Relaxed structures from a DFT study of these cases:
- an O vacancy with added S near the interface of amorphous Al2O3 on amorphous In3GaZn2O8
- an O vacancy near the interface of amorphous Al2O3 on amorphous In3GaZn2O8

They can include metastable forms and reference structures, such as a clean host or a free molecule. Learned potentials proposed many of the starting structures, and made any amorphous part.

A periodic cell (Al52Ga10In30O157SZn20, charge +6), relaxed in r2SCAN:
270
Lattice="11 0 0 0 11 0 0 0 26.1985" pbc="T T T"
O 0.345 10.06 0.213
In 8.217 3.503 0.297
O 7.529 9.407 0.319
O 5.467 7.041 0.402
In 2.52 3.729 0.593
Zn 6.872 0.172 0.801
Zn 3.546 0.348 0.756
Ga 5.699 5.213 0.999
O 5.984 3.202 1.133
O 9.218 5.11 1.054
In 3.477 7.431 1.123
In 9.428 9.154 1.091
O 1.351 7.725 1.208
O 3.824 5.192 1.41
In 0.098 6.021 1.413
Zn 0.071 2.422 1.589
O 9.193 2.323 1.712
O 3.281 9.671 1.719
O 3.299 2.059 1.887
Zn 1.343 9.738 1.945
O 1.02 3.975 2.297
O 9.457 7.473 2.37
O 5.849 0.12 2.462
O 8.876 10.623 2.537
O 0.853 0.793 2.572
O 6.509 5.669 2.702
Zn 8.433 5.758 2.707
In 5.32 2.139 2.777
O 4.067 7.259 3.181
Ga 2.332 1.564 3.42
Zn 4.109 5.181 3.366
Zn 8.918 2.812 3.516
In 4.35 9.557 3.499
Ga 10.32 0.122 3.571
O 0.59 6.498 3.645
O 0.212 9.44 3.592
O 7.196 2.053 3.87
Ga 10.217 7.73 4.048
O 9.488 4.564 4.095
In 7.302 10.771 4.101
O 3.612 0.468 4.241
O 4.714 3.55 4.219
Zn 2.36 7.139 4.204
O 6.165 9.011 4.284
In 0.661 4.438 4.36
In 6.319 6.942 4.489
O 10.097 1.616 4.607
O 2.637 5.321 4.828
O 1.794 2.593 4.859
O 8.507 7.149 4.925
O 2.952 8.776 5.096
Zn 1.168 9.477 5.301
O 8.975 10.294 5.449
In 6.431 2.924 5.593
O 6.817 5.041 5.661
O 10.834 8.106 5.851
Zn 4.392 0.591 5.977
O 6.464 0.625 5.955
In 3.3 3.818 5.985
In 8.917 5.122 6.062
O 5.195 7.038 6.307
In 9.21 1.144 6.462
Zn 1.27 1.533 6.454
O 0.118 4.78 6.596
In 8.849 8.486 6.608
O 4.675 2.421 6.654
O 8.246 3.077 6.796
O 1.335 10.644 6.771
In 3.848 8.412 6.974
Zn 0.372 6.651 7.069
Zn 5.822 5.501 7.259
O 10.775 1.746 7.641
O 2.221 2.884 7.566
O 9.321 6.575 7.614
O 4.33 10.441 7.582
O 7.17 8.963 7.668
O 1.752 7.89 7.814
In 6.434 10.964 7.972
O 4.199 4.765 8.096
Ga 0.965 9.613 8.204
O 8.349 0.719 8.38
In 0.403 3.499 8.492
In 4.023 2.647 8.671
In 7.833 2.895 8.886
O 6.878 4.937 8.925
O 10.237 9.432 8.914
O 5.961 1.842 9.041
O 4.292 8.136 9.095
Zn 8.686 5.73 9.242
In 6.435 8.145 9.344
O 9.621 4.021 9.66
Zn 2.392 7.636 9.679
O 1.899 9.795 9.818
In 4.004 10.259 9.82
In 4.907 5.277 9.994
In 9.239 0.096 10.118
O 3.278 1.236 10.053
O 6.109 10.121 10.091
O 1.755 3.705 10.198
O 8.529 7.452 10.221
Ga 10.215 8.226 10.34
O 0.587 7.058 10.467
Zn 1.474 0.577 10.575
O 10.769 1.347 10.557
O 4.602 3.419 10.836
O 8.019 1.936 10.902
Zn 6.021 1.9 11.018
O 3.243 6.37 10.97
O 6.045 6.762 10.955
In 1.392 5.367 11.343
Ga 2.956 2.774 11.455
In 9.745 2.814 11.66
O 9.798 9.486 11.71
Zn 7.626 7.735 11.839
O 3.754 9.545 12.085
In 4.57 7.59 12.154
O 2.005 1.433 12.303
O 0.009 4.21 12.55
O 5.298 1.346 12.701
O 2.66 4.193 12.851
O 6.341 8.661 12.864
Zn 5.384 10.457 12.909
O 8.361 4.874 13.005
S 9.44 5.987 13.27
O 9.895 1.366 13.372
O 8.619 7.291 13.49
Ga 10.391 9.413 13.472
Ga 0.732 1.208 13.57
In 2.383 9.029 13.604
Al 1.196 3.975 13.845
O 0.517 7.912 13.835
O 3.572 7.222 13.934
O 5.514 4.106 13.985
O 0.885 10.45 14.043
Zn 3.851 5.16 14.078
Ga 5.716 2.21 14.234
Al 7.216 4.362 14.331
O 7.548 2.656 14.58
O 6.195 10.573 14.72
O 1.083 2.535 14.754
In 7.123 8.736 14.781
O 1.243 5.298 14.919
O 9.226 9.721 14.884
In 8.954 1.224 15.277
Al 0.606 6.88 15.308
O 7.287 5.677 15.485
O 3.059 9.32 15.558
O 5.159 1.692 15.939
O 3.994 5.739 15.986
Al 3.644 7.593 15.987
O 5.603 7.656 15.969
O 10.048 7.147 16.134
Al 5.989 0.157 16.359
O 2.867 3.467 16.434
O 1.928 7.062 16.428
Al 9.742 8.919 16.445
Al 5.697 5.796 16.5
Al 1.905 10.295 16.461
O 10.329 2.034 16.63
Al 1.215 2.532 16.596
Al 2.219 5.158 16.646
Al 8.449 6.44 16.709
O 7.738 0.286 16.775
O 2 0.966 16.813
O 8.026 8.315 16.757
O 0.295 9.613 16.951
Al 4.387 2.875 17.071
O 0.529 4.196 17.202
O 5.676 4.147 17.314
O 5.39 9.847 17.377
Al 9.808 3.471 17.537
O 8.809 4.94 17.511
Al 6.349 8.28 17.579
O 8.012 2.663 17.841
O 6.788 6.41 17.899
O 3.993 7.702 17.952
Al 7.245 4.171 18.183
O 2.559 10.087 18.186
Al 7.863 1.036 18.412
O 2.516 5.271 18.432
O 4.136 1.879 18.485
Al 4.1 9.373 18.496
Al 2.471 1.006 18.793
O 1.351 2.439 18.764
Al 0.819 9.481 18.759
Al 2.801 6.879 19.045
Al 1.133 4.281 19.094
O 6.403 0.475 19.207
O 1.357 7.875 19.245
O 9.314 0.691 19.35
O 10.086 3.336 19.311
O 6.76 8.487 19.281
O 10.13 8.956 19.262
O 0.003 5.602 19.528
O 0.798 0.107 19.552
Al 10.827 1.722 19.589
Al 7.188 6.777 19.736
O 7.483 4.593 19.881
Al 10.669 7.301 19.935
Al 4.993 1.393 20.024
O 8.905 6.704 19.975
Al 9.39 4.908 20.06
O 4.501 9.394 20.178
Al 9.42 10.192 20.304
Al 6.289 9.869 20.422
O 3.279 0.753 20.462
O 3.511 6.668 20.652
O 5.857 2.728 20.948
O 1.846 4.165 20.867
O 5.972 6.251 20.887
O 7.924 10.1 21.122
O 0.386 1.802 21.296
Al 6.109 4.501 21.305
Al 0.912 0.101 21.493
O 5.533 0.276 21.474
O 1.97 9.704 21.526
Al 2.914 5.353 21.636
Al 3.71 10.275 21.575
O 0.089 7.323 21.667
O 9.74 4.609 21.762
Al 4.915 7.401 21.778
O 10.375 10.294 21.75
O 6.166 8.675 22.016
Al 1.339 2.991 22.094
O 4.339 4.463 22.233
Al 6.44 1.6 22.282
Al 1.663 8.094 22.423
Al 0.093 5.669 22.607
O 3.567 8.351 22.622
O 8.118 2.101 22.687
Al 7.553 9.454 22.725
O 7.136 4.706 22.812
O 1.881 6.243 22.761
Al 8.689 3.819 22.939
O 2.721 2.294 22.983
O 0.667 3.991 23.322
O 3.908 10.825 23.365
O 0.952 0.316 23.451
Al 4.095 3.259 23.501
O 8.988 8.803 23.523
Al 10.447 9.929 23.469
O 5.109 6.629 23.574
O 5.539 2.241 23.695
O 7.036 10.957 23.659
Al 2.577 0.784 23.902
O 0.719 8.713 23.893
O 10.061 5.855 24.024
Al 6.516 5.731 24.138
Al 4.116 7.954 24.247
Al 8.37 1.226 24.26
Al 5.364 10.783 24.378
Al 9.28 7.31 24.507
O 9.776 0.23 24.605
O 9.256 3.383 24.581
O 7.544 7.032 24.829
Al 10.953 3.992 24.923
O 5.374 9.077 24.858
O 3.966 3.349 25.273
Al 0.441 0.634 25.381
O 2.792 7.954 25.364
O 6.455 4.569 25.477
O 2.259 0.685 25.587
Al 5.633 2.553 25.591
O 7.41 1.723 25.675
Al 0.998 8.365 25.66
O 0.343 2.383 25.835
Al 6.556 8.158 25.819
O 5.141 0.73 25.871
O 10.244 7.753 25.905
O 1.003 4.973 25.979

A periodic cell (Al52Ga10In30O157SZn20, charge +4), relaxed in r2SCAN:
270
Lattice="11 0 0 0 11 0 0 0 26.1985" pbc="T T T"
O 0.341 10.061 0.219
O 7.532 9.421 0.308
In 8.241 3.49 0.356
O 5.468 7.055 0.399
In 2.507 3.733 0.583
Zn 6.91 0.199 0.82
Zn 3.567 0.35 0.765
Ga 5.703 5.221 0.998
O 9.204 5.155 1.006
O 5.991 3.212 1.142
In 3.474 7.431 1.121
In 9.42 9.136 1.097
O 1.348 7.725 1.202
O 3.825 5.194 1.398
In 0.08 6.028 1.409
Zn 0.037 2.473 1.592
O 9.178 2.25 1.714
O 3.279 9.672 1.723
O 3.297 2.067 1.888
Zn 1.341 9.73 1.954
O 1.02 4.01 2.289
O 9.456 7.477 2.391
O 5.843 0.123 2.458
O 0.852 0.809 2.542
O 8.851 10.553 2.571
O 6.509 5.679 2.698
Zn 8.437 5.747 2.688
In 5.32 2.142 2.78
O 4.036 7.257 3.176
Ga 2.32 1.573 3.416
Zn 4.084 5.181 3.362
Ga 10.319 0.144 3.505
Zn 8.903 2.792 3.511
In 4.328 9.544 3.515
O 0.214 9.461 3.608
O 0.574 6.52 3.668
O 7.176 2.039 3.891
O 9.477 4.556 4.087
Ga 10.196 7.751 4.077
In 7.289 10.755 4.118
O 3.577 0.456 4.242
O 4.692 3.553 4.215
Zn 2.345 7.149 4.23
O 6.149 8.995 4.272
In 0.644 4.454 4.356
In 6.32 6.93 4.496
O 10.072 1.574 4.608
O 2.622 5.322 4.826
O 1.767 2.599 4.851
O 8.494 7.153 4.956
O 2.952 8.775 5.129
Zn 1.162 9.488 5.321
O 8.895 10.262 5.524
In 6.4 2.914 5.602
O 6.807 5.03 5.654
O 10.811 8.123 5.88
Zn 4.354 0.567 5.983
O 6.411 0.597 5.961
In 3.269 3.827 6.001
In 8.903 5.111 6.057
O 5.175 7.022 6.298
Zn 1.233 1.528 6.445
In 9.181 1.122 6.468
O 4.633 2.403 6.636
O 0.097 4.783 6.59
In 8.812 8.476 6.676
O 8.213 3.058 6.793
O 1.325 10.639 6.805
In 3.858 8.393 7.013
Zn 0.35 6.65 7.077
Zn 5.836 5.513 7.271
O 10.73 1.762 7.621
O 2.19 2.877 7.572
O 9.296 6.558 7.629
O 4.308 10.43 7.606
O 1.753 7.874 7.816
O 7.128 8.931 7.772
O 4.17 4.746 8.049
In 6.41 10.941 7.979
Ga 0.921 9.579 8.206
O 8.319 0.697 8.398
In 0.371 3.48 8.502
In 3.996 2.617 8.653
In 7.812 2.887 8.885
O 6.846 4.907 8.924
O 10.181 9.382 8.896
O 5.935 1.831 9.022
O 4.296 8.137 9.153
Zn 8.638 5.729 9.252
In 6.458 8.208 9.533
O 9.593 4.027 9.666
Zn 2.345 7.638 9.695
O 1.851 9.774 9.826
In 3.955 10.252 9.839
O 3.225 1.227 10.034
In 4.802 5.261 9.955
In 9.251 0.095 10.121
O 1.698 3.745 10.209
O 6.052 10.188 10.19
O 8.444 7.421 10.299
O 0.514 7.038 10.4
Ga 10.13 8.205 10.374
O 10.758 1.395 10.502
Zn 1.432 0.557 10.577
O 4.55 3.397 10.807
O 7.999 1.934 10.894
Zn 5.99 1.86 10.991
O 3.157 6.363 10.985
O 5.949 6.658 10.957
Ga 2.891 2.795 11.429
In 1.279 5.39 11.373
In 9.717 2.824 11.65
O 9.901 9.554 11.672
Zn 7.548 7.15 11.997
O 3.748 9.545 12.089
In 4.51 7.568 12.155
O 1.978 1.432 12.285
O 10.981 4.171 12.596
O 5.375 1.31 12.707
O 2.641 4.186 12.846
O 6.329 8.511 12.812
Zn 5.495 10.393 12.824
O 8.22 5.177 12.865
O 9.889 1.393 13.345
S 9.564 6.086 13.317
O 8.778 7.536 13.529
Ga 10.34 9.31 13.471
Ga 0.714 1.179 13.556
In 2.382 9.055 13.617
Al 1.195 3.946 13.861
O 5.553 4.146 13.947
O 0.557 7.885 13.858
O 3.547 7.22 13.957
O 0.853 10.421 14.007
Zn 3.846 5.148 14.065
Ga 5.791 2.259 14.19
Al 7.278 4.454 14.238
O 7.622 2.738 14.517
In 7.18 8.643 14.709
O 6.269 10.495 14.668
O 1.109 2.493 14.755
O 1.292 5.27 14.935
O 9.282 9.802 14.927
In 8.972 1.216 15.249
Al 0.621 6.846 15.325
O 7.313 5.711 15.467
O 3.071 9.323 15.572
O 5.216 1.68 15.883
O 4.017 5.724 15.978
Al 3.658 7.582 15.971
O 5.614 7.648 15.96
O 10.097 7.177 16.189
Al 6.024 0.119 16.283
O 2.901 3.446 16.433
O 1.951 7.046 16.437
Al 5.725 5.793 16.476
Al 9.768 8.945 16.457
Al 1.928 10.289 16.49
O 10.344 2.024 16.622
Al 1.237 2.521 16.592
Al 2.26 5.144 16.644
Al 8.492 6.448 16.687
O 8.048 8.317 16.745
O 7.744 0.309 16.757
O 2.027 0.962 16.832
Al 4.431 2.846 17.041
O 0.323 9.628 16.983
O 0.556 4.179 17.197
O 5.704 4.136 17.284
O 5.413 9.853 17.355
Al 9.826 3.465 17.524
O 8.833 4.94 17.49
Al 6.377 8.282 17.549
O 8.031 2.67 17.842
O 6.804 6.401 17.889
O 4.01 7.701 17.949
Al 7.266 4.185 18.163
O 2.589 10.089 18.208
Al 7.874 1.039 18.398
O 2.542 5.264 18.433
O 4.176 1.867 18.47
Al 4.135 9.37 18.486
Al 2.5 1.01 18.797
O 1.38 2.441 18.777
Al 0.843 9.482 18.782
Al 2.819 6.878 19.041
Al 1.149 4.287 19.093
O 6.432 0.467 19.216
O 9.33 0.693 19.338
O 10.106 3.336 19.3
O 1.378 7.874 19.253
O 6.767 8.488 19.262
O 10.153 8.961 19.28
O 0.014 5.607 19.501
O 0.815 0.113 19.562
Al 10.847 1.725 19.586
Al 7.2 6.777 19.719
O 7.495 4.595 19.868
Al 10.684 7.298 19.947
Al 5.022 1.391 20.025
Al 9.409 4.916 20.038
O 8.913 6.706 19.956
O 4.521 9.397 20.174
Al 9.44 10.201 20.306
Al 6.31 9.871 20.414
O 3.305 0.76 20.463
O 3.526 6.672 20.655
O 1.859 4.183 20.876
O 5.989 6.256 20.881
O 5.875 2.727 20.954
O 7.941 10.1 21.116
O 0.399 1.814 21.296
Al 6.127 4.503 21.301
Al 0.923 0.112 21.505
O 5.552 0.275 21.473
O 1.975 9.709 21.523
Al 3.723 10.269 21.578
O 9.76 4.62 21.739
Al 2.921 5.372 21.658
O 0.087 7.334 21.671
Al 4.931 7.411 21.77
O 10.378 10.322 21.762
O 6.188 8.679 22.014
Al 1.347 3.007 22.095
O 4.355 4.471 22.235
Al 6.467 1.591 22.294
Al 1.654 8.085 22.413
Al 0.109 5.695 22.601
O 3.584 8.375 22.607
O 8.138 2.137 22.668
Al 7.563 9.483 22.729
O 7.152 4.728 22.812
O 1.905 6.253 22.794
Al 8.716 3.859 22.937
O 2.727 2.307 22.988
O 0.662 4.001 23.32
O 0.97 0.327 23.448
O 3.926 10.843 23.363
Al 4.107 3.266 23.499
O 8.991 8.825 23.538
Al 10.454 9.947 23.48
O 7.051 0 23.642
O 5.111 6.644 23.571
O 5.552 2.252 23.694
Al 2.591 0.792 23.908
O 0.725 8.726 23.894
O 10.019 5.836 23.998
Al 6.515 5.74 24.141
Al 4.119 7.977 24.237
Al 8.434 1.33 24.269
Al 5.386 10.812 24.379
Al 9.276 7.311 24.501
O 9.798 0.265 24.61
O 9.267 3.329 24.574
O 7.539 7.044 24.825
O 5.385 9.097 24.845
Al 10.96 3.986 24.924
O 3.97 3.352 25.271
Al 0.462 0.644 25.402
O 2.802 7.979 25.363
O 6.448 4.572 25.474
O 2.277 0.661 25.59
Al 5.651 2.575 25.592
O 7.415 1.746 25.673
Al 1.001 8.374 25.658
O 0.392 2.401 25.835
Al 6.555 8.174 25.814
O 5.155 0.748 25.875
O 10.248 7.753 25.893
O 0.999 4.992 25.965

A periodic cell (Al52Ga10In30O157SZn20, charge +5, net moment 1 μB), relaxed in r2SCAN:
270
Lattice="11 0 0 0 11 0 0 0 26.1985" pbc="T T T"
O 0.313 10.012 0.22
O 7.529 9.432 0.306
In 8.229 3.483 0.389
O 5.455 7.075 0.416
In 2.524 3.731 0.617
Zn 6.914 0.212 0.794
Zn 3.576 0.327 0.753
O 9.165 5.149 1.042
Ga 5.706 5.238 0.995
O 5.996 3.222 1.146
In 3.46 7.428 1.119
In 9.413 9.114 1.073
O 1.331 7.693 1.186
O 3.829 5.199 1.407
In 0.051 6.006 1.374
Zn 0.057 2.407 1.612
O 9.195 2.223 1.707
O 3.278 9.654 1.725
O 3.307 2.04 1.886
Zn 1.341 9.707 1.942
O 1.028 3.966 2.28
O 5.856 0.109 2.448
O 9.468 7.463 2.369
O 0.866 0.762 2.559
O 8.87 10.528 2.572
O 6.492 5.677 2.718
Zn 8.425 5.75 2.723
In 5.331 2.126 2.769
O 4.057 7.257 3.178
Ga 2.335 1.537 3.412
Zn 4.14 5.186 3.364
Ga 10.321 0.103 3.537
Zn 8.937 2.78 3.499
In 4.35 9.539 3.503
O 0.596 6.487 3.642
O 0.233 9.426 3.6
O 7.201 2.034 3.867
Ga 10.234 7.727 4.038
O 9.499 4.54 4.096
In 7.309 10.755 4.098
O 3.61 0.449 4.249
O 4.72 3.538 4.21
Zn 2.359 7.128 4.203
In 0.669 4.434 4.337
O 6.162 9.003 4.296
In 6.324 6.938 4.51
O 10.117 1.578 4.604
O 1.789 2.578 4.844
O 2.648 5.309 4.825
O 8.517 7.127 4.919
O 2.957 8.758 5.108
Zn 1.174 9.478 5.308
O 8.961 10.278 5.483
In 6.444 2.908 5.582
O 6.819 5.027 5.669
O 6.453 0.607 5.949
O 10.841 8.094 5.851
Zn 4.397 0.585 5.981
In 3.3 3.782 5.953
In 8.925 5.106 6.054
O 5.216 7.038 6.337
Zn 1.268 1.517 6.449
In 9.237 1.131 6.463
O 0.131 4.771 6.594
In 8.854 8.464 6.596
O 4.693 2.424 6.656
O 8.256 3.062 6.791
O 1.371 10.63 6.785
In 3.848 8.402 6.977
Zn 0.384 6.641 7.06
Zn 5.811 5.469 7.263
O 2.24 2.874 7.555
O 9.331 6.555 7.618
O 4.339 10.432 7.591
O 10.781 1.732 7.667
O 7.187 8.941 7.672
O 1.752 7.873 7.834
In 6.444 10.939 7.959
O 4.208 4.765 8.144
Ga 0.991 9.607 8.214
O 8.345 0.708 8.373
In 0.422 3.504 8.459
In 4.032 2.654 8.671
In 7.832 2.876 8.875
O 6.894 4.908 8.938
O 10.261 9.439 8.934
O 5.96 1.819 9.05
O 4.295 8.136 9.099
Zn 8.688 5.704 9.244
In 6.435 8.094 9.319
O 9.641 3.996 9.659
Zn 2.414 7.631 9.695
O 1.925 9.785 9.828
In 4.037 10.254 9.822
In 4.942 5.277 10.027
In 9.216 0.081 10.104
O 3.3 1.229 10.057
O 6.151 10.081 10.088
O 1.76 3.684 10.197
O 8.54 7.426 10.21
Ga 10.221 8.191 10.304
O 0.61 7.066 10.506
Zn 1.502 0.568 10.576
O 10.766 1.256 10.642
O 8.022 1.928 10.897
O 4.62 3.417 10.858
Zn 6.026 1.903 11.027
O 3.264 6.37 10.995
O 6.081 6.776 10.964
In 1.417 5.352 11.339
Ga 2.974 2.769 11.458
In 9.756 2.807 11.636
O 9.648 9.392 11.729
Zn 7.742 8.068 11.794
O 3.765 9.542 12.093
In 4.622 7.599 12.159
O 2.021 1.438 12.306
O 0.009 4.207 12.539
O 5.295 1.362 12.717
O 2.661 4.191 12.854
O 6.361 8.726 12.87
O 8.337 4.861 13.004
Zn 5.346 10.48 12.951
S 9.378 6 13.205
O 9.875 1.386 13.382
Ga 0.714 1.208 13.538
O 8.575 7.277 13.479
Ga 10.367 9.383 13.462
In 2.372 9.006 13.587
Al 1.19 3.966 13.838
O 0.502 7.892 13.826
O 3.592 7.23 13.929
O 0.86 10.43 13.921
O 5.497 4.107 14.001
Zn 3.84 5.17 14.075
Ga 5.704 2.214 14.26
Al 7.197 4.366 14.339
O 7.533 2.665 14.598
O 1.085 2.519 14.742
In 7.108 8.758 14.8
O 6.174 10.592 14.751
O 1.233 5.294 14.907
O 9.221 9.706 14.884
In 8.947 1.236 15.282
Al 0.596 6.872 15.304
O 7.279 5.684 15.486
O 3.043 9.321 15.545
O 5.156 1.7 15.968
O 3.989 5.745 15.986
Al 3.637 7.596 15.989
O 5.596 7.663 15.971
O 10.037 7.144 16.124
Al 5.989 0.169 16.398
O 2.869 3.469 16.426
O 1.921 7.061 16.415
Al 5.69 5.801 16.502
Al 9.745 8.918 16.454
Al 1.924 10.294 16.488
O 10.332 2.034 16.624
Al 1.22 2.53 16.587
Al 2.211 5.157 16.645
Al 8.438 6.447 16.718
O 7.748 0.282 16.78
O 2.008 0.968 16.813
O 8.024 8.321 16.764
O 0.304 9.617 16.943
Al 4.379 2.885 17.092
O 0.534 4.195 17.18
O 5.671 4.155 17.318
O 5.381 9.841 17.383
Al 9.815 3.478 17.521
O 8.802 4.939 17.499
Al 6.346 8.279 17.587
O 8.009 2.665 17.827
O 6.782 6.419 17.893
O 3.984 7.699 17.956
Al 7.241 4.168 18.183
O 2.568 10.091 18.198
Al 7.866 1.044 18.415
O 2.519 5.271 18.429
O 4.128 1.901 18.513
Al 4.101 9.365 18.51
Al 2.473 1.019 18.819
O 1.357 2.452 18.765
Al 0.822 9.487 18.768
Al 1.13 4.292 19.1
Al 2.796 6.874 19.059
O 6.39 0.491 19.177
O 1.358 7.879 19.232
O 10.13 8.966 19.247
O 9.316 0.699 19.345
O 10.087 3.338 19.286
O 6.745 8.487 19.288
O 0.801 0.122 19.541
O 10.993 5.617 19.466
Al 10.826 1.732 19.586
Al 7.182 6.773 19.741
O 7.477 4.615 19.871
O 8.899 6.714 19.946
Al 10.666 7.302 19.931
Al 9.394 4.918 20.022
Al 5.001 1.409 20.053
O 4.498 9.397 20.188
Al 9.42 10.195 20.296
Al 6.283 9.88 20.428
O 3.279 0.753 20.482
O 3.491 6.677 20.673
O 1.833 4.193 20.884
O 5.96 6.262 20.891
O 5.868 2.747 20.964
O 7.922 10.107 21.104
O 0.391 1.813 21.287
Al 6.119 4.513 21.328
Al 0.91 0.111 21.499
O 5.565 0.302 21.461
O 1.944 9.695 21.498
Al 3.688 10.254 21.585
O 9.786 4.591 21.694
Al 2.896 5.376 21.682
O 0.071 7.335 21.651
O 10.363 10.319 21.744
Al 4.911 7.42 21.784
O 6.162 8.699 22.023
Al 1.317 3.013 22.099
Al 6.492 1.615 22.31
O 4.332 4.479 22.256
Al 1.626 8.082 22.405
Al 0.063 5.695 22.586
O 3.556 8.39 22.607
O 8.14 2.224 22.7
Al 7.54 9.513 22.728
O 7.146 4.774 22.825
O 1.859 6.249 22.811
O 2.695 2.321 23.009
Al 8.762 3.997 23.008
O 0.618 3.995 23.334
O 3.922 10.857 23.341
O 0.962 0.318 23.429
Al 4.087 3.267 23.512
O 8.961 8.84 23.529
Al 10.426 9.944 23.462
O 7.043 0.036 23.621
O 5.078 6.666 23.575
O 5.533 2.257 23.699
Al 2.58 0.784 23.898
O 9.803 5.812 23.854
O 0.699 8.724 23.882
Al 6.482 5.766 24.15
Al 4.098 8.009 24.238
Al 8.478 1.407 24.275
Al 5.382 10.846 24.362
Al 9.215 7.312 24.468
O 9.796 0.266 24.602
O 9.298 3.296 24.622
O 7.492 7.075 24.835
O 5.361 9.13 24.851
Al 0.018 3.821 24.961
O 3.954 3.346 25.286
Al 0.469 0.568 25.398
O 2.781 7.972 25.358
O 6.427 4.587 25.474
O 2.28 0.554 25.573
Al 5.648 2.587 25.59
Al 0.982 8.343 25.64
O 7.413 1.76 25.671
Al 6.525 8.203 25.823
O 5.154 0.761 25.873
O 0.442 2.307 25.859
O 10.235 7.693 25.851
O 0.966 4.933 25.958
